Computed values

NiC2N2SeS (Cm, #8), uniaxially strained by +1.5% along [010]; r2SCAN+rVV10; net magnetic moment μ: 0.29 μ_B/atom